Computed values

1. bixbyite In2O3 (Ia-3), interstitial N, net spin 1 μB at charge +2 and 2 μB at charge +1: HISS (remark: such values missed their lab check) ΔE_rel at q = +2, initial geometry q = +1 3.11 eV
2. diamond cubic Si, Zn_Si–As_Si pair, net magnetization 1 μB (q = 0), 0 μB (q = -1): HSE06 hybrid DFT (remark: such values missed their lab check) ΔE_rel at q = 0, initial geometry q = -1 0.10 eV, Huang–Rhys factor in charge state 0, starting from the geometry of charge state -1 4.5, ħω_eff, charge state q = 0, along the 0/-1 configuration coordinate 23 meV, ΔE_rel at q = -1, initial geometry q = 0 0.15 eV, Huang–Rhys factor in charge state -1, starting from the geometry of charge state 0 5.5, ħω_eff, charge state q = -1, along the 0/-1 configuration coordinate 27 meV
3. diamond (C), H_i–Al_C pair, net magnetization 0 μB (q = 0), 1 μB (q = -1): HISS (remark: the pair isn't bound at some charges; from an extrapolated curve; such values missed their lab check) ΔE_rel at q = -1, initial geometry q = 0 3.33 eV
4. 4H-SiC (P6_3mc, hexagonal), O_i–Si_C pair, C_k site, net magnetic moment 1 μB when the charge is +1 and 0 μB when it is 0: DD-r²SCAN (remark: one charge is never the lowest (negative U); such values missed their lab check) ΔE_rel at q = +1, initial geometry q = 0 0.69 eV, Huang–Rhys factor in charge state +1, starting from the geometry of charge state 0 19, ħω_eff, charge state q = +1, along the +1/0 configuration coordinate 34 meV, ΔE_rel at q = 0, initial geometry q = +1 0.91 eV, Huang–Rhys factor in charge state 0, starting from the geometry of charge state +1 20, ħω_eff, charge state q = 0, along the +1/0 configuration coordinate 43 meV
5. rutile SnO2 (P4_2/mnm, tetragonal), Ag_Sn center, net magnetization 0 μB (q = +1), 1 μB (q = 0): r2SCAN meta-GGA (remark: such values missed their lab check) ΔE_rel at q = +1, initial geometry q = 0 0.65 eV, Huang–Rhys factor in charge state +1, starting from the geometry of charge state 0 12, ħω_eff, charge state q = +1, along the +1/0 configuration coordinate 43 meV, ΔE_rel at q = 0, initial geometry q = +1 0.75 eV, Huang–Rhys factor in charge state 0, starting from the geometry of charge state +1 14, ħω_eff, charge state q = 0, along the +1/0 configuration coordinate 43 meV
6. rhombohedral LaAlO3, N_O center, spin-polarized, total moment 0 μB at charge state +3 and 1 μB at charge state +2, not the lowest-energy structure but a metastable one at charge state +2: DD-r²SCAN (remark: it has rearranged away from the named sites; one charge is never the lowest (negative U); from an extrapolated curve; such values missed their lab check) ΔE_rel at q = +2, initial geometry q = +3 1.31 eV, Huang–Rhys factor in charge state +2, starting from the geometry of charge state +3 37
7. wurtzite AlN, P_N center, spin-polarized, total moment 0 μB at charge state +2 and 1 μB at charge state +1, not the lowest-energy structure but a metastable one at charge state +2: HSE06 hybrid DFT (remark: a lower electronic state was found; such values missed their lab check) ΔE_rel at q = +2, initial geometry q = +1 1.07 eV, ΔE_rel at q = +1, initial geometry q = +2 3.17 eV
8. β-Ga2O3, P_O center, on the O site with 4 Ga neighbours at a mean 2.01 Å, and after taking an electron on the O site with 3 Ga neighbours at a mean 1.87 Å, net spin 0 μB at charge +7 and 1 μB at charge +6: r2SCAN meta-GGA (remark: it has rearranged away from the named sites; the same atoms are lower as another defect; one charge is never the lowest (negative U); an unsure charge correction; such values missed their lab check) ΔE_rel at q = +7, initial geometry q = +6 2.16 eV
9. HfZrO4 (Pc), Al on Zr's site next to interstitial H, net spin 0 μB at charge 0 and 1 μB at charge -1: HSE06 hybrid DFT (remark: one charge is never the lowest (negative U); such values missed their lab check) ΔE_rel at q = 0, initial geometry q = -1 1.09 eV, Huang–Rhys factor in charge state 0, starting from the geometry of charge state -1 26, ħω_eff, charge state q = 0, along the 0/-1 configuration coordinate 36 meV, ħω_eff, charge state q = -1, along the 0/-1 configuration coordinate 33 meV
10. monoclinic ZrO2 (P2_1/c, monoclinic), Pd_Zr center, net magnetization 0 μB (q = 0), 1 μB (q = -1): r2SCAN meta-GGA (remark: such values missed their lab check) ΔE_rel at q = 0, initial geometry q = -1 1.02 eV, Huang–Rhys factor in charge state 0, starting from the geometry of charge state -1 19, ħω_eff, charge state q = 0, along the 0/-1 configuration coordinate 48 meV, ΔE_rel at q = -1, initial geometry q = 0 1.07 eV, Huang–Rhys factor in charge state -1, starting from the geometry of charge state 0 21, ħω_eff, charge state q = -1, along the 0/-1 configuration coordinate 44 meV
11. alpha-quartz SiO2, P_Si–Mg_Si pair, net magnetization 1 μB (q = +2), 0 μB (q = +1): DD-r²SCAN (remark: it has rearranged away from the named sites; such values missed their lab check) ΔE_rel at q = +2, initial geometry q = +1 1.68 eV, Huang–Rhys factor in charge state +2, starting from the geometry of charge state +1 47, ħω_eff, charge state q = +2, along the +2/+1 configuration coordinate 30 meV, ΔE_rel at q = +1, initial geometry q = +2 1.81 eV, Huang–Rhys factor in charge state +1, starting from the geometry of charge state +2 47, ħω_eff, charge state q = +1, along the +2/+1 configuration coordinate 33 meV
12. InGaZnO4 (indium gallium zinc oxide) (P2/m, monoclinic), F_i–Hf_In pair, cation-ordered model, 6-fold O-coordinated In site, mean neighbour distance 2.19 Å, spin moment 0 μB at charge +2 and 1 μB at charge +1: r2SCAN meta-GGA (remark: the same atoms are lower as another defect; a lower electronic state was found; one charge would lose its carrier to a band; from an extrapolated curve; such values missed their lab check) ΔE_rel at q = +1, initial geometry q = +2 3.28 eV
13. c-BAs, Cr_B center, net magnetization 2 μB (q = +1), 3 μB (q = 0): DD-r²SCAN (remark: may be a broken-symmetry spin state; such values missed their lab check) ΔE_rel at q = +1, initial geometry q = 0 0.20 eV, Huang–Rhys factor in charge state +1, starting from the geometry of charge state 0 13, ħω_eff, charge state q = +1, along the +1/0 configuration coordinate 16 meV, ΔE_rel at q = 0, initial geometry q = +1 0.19 eV, Huang–Rhys factor in charge state 0, starting from the geometry of charge state +1 12, ħω_eff, charge state q = 0, along the +1/0 configuration coordinate 16 meV
14. monoclinic HfO2 (P21/c), Lu on Hf's site next to a vacancy of O, on the O site with 3 Hf neighbours at a mean 2.08 Å, net spin 0 μB at charge +1 and 1 μB at charge 0, in a metastable form at charge 0: r2SCAN meta-GGA (remark: such values missed their lab check) ΔE_rel at q = +1, initial geometry q = 0 1.23 eV, Huang–Rhys factor in charge state +1, starting from the geometry of charge state 0 42, ħω_eff, charge state q = +1, along the +1/0 configuration coordinate 25 meV, ΔE_rel at q = 0, initial geometry q = +1 1.23 eV, Huang–Rhys factor in charge state 0, starting from the geometry of charge state +1 40, ħω_eff, charge state q = 0, along the +1/0 configuration coordinate 26 meV
15. α-quartz GeO2 (P3_121, trigonal), N_O center, net magnetization 1 μB (q = 0), 0 μB (q = -1): HISS (remark: such values missed their lab check) ΔE_rel at q = 0, initial geometry q = -1 1.20 eV, Huang–Rhys factor in charge state 0, starting from the geometry of charge state -1 32, ħω_eff, charge state q = 0, along the 0/-1 configuration coordinate 32 meV, ΔE_rel at q = -1, initial geometry q = 0 1.22 eV, Huang–Rhys factor in charge state -1, starting from the geometry of charge state 0 30, ħω_eff, charge state q = -1, along the 0/-1 configuration coordinate 35 meV
16. cubic Y2O3 (Ia-3), Sb on Y's site, on the Y site with 6 O neighbours at a mean 2.28 Å, net spin 0 μB at charge 0 and 1 μB at charge -1, in a metastable form at charge -1: HISS (remark: one charge is never the lowest (negative U); such values missed their lab check) ΔE_rel at q = 0, initial geometry q = -1 2.07 eV, Huang–Rhys factor in charge state 0, starting from the geometry of charge state -1 84, ħω_eff, charge state q = 0, along the 0/-1 configuration coordinate 22 meV, ħω_eff, charge state q = -1, along the 0/-1 configuration coordinate 21 meV